First-principles data

* FeCl2, free-standing 2D crystal, 2L, parallel, top-layer Cl over bottom-layer Fe: rev-vdW-DF2 vacuum work function 5.7 eV